Computed values

* La6RuSb2 (P-62m): r2SCAN+rVV10 log moment slope with log volume 2.22, hydrostatic bulk modulus 50.3 GPa
* BaCaMgTe3 (Cmcm): r2SCAN+rVV10 mean Bader charge (Ba) 1.44 e, mean Bader charge (Ca) 1.47 e, mean Bader charge (Mg) 1.59 e, mean Bader charge (Te) -1.50 e
* CaB2C2 (I4/mcm): DFT-HSE06 calculated band gap 1.00 eV
* AlPoBr (P21/c): r2SCAN+rVV10 electrons per atom (filled shells, Al 3p) 1.7, electrons per atom (filled shells, Po 6p) 4.2, band centre from the valence band top (filled shells, Po 6p) -1.73 eV, electrons per atom (filled shells, Br 4p) 5.4, band centre from the valence band top (filled shells, Br 4p) -2.47 eV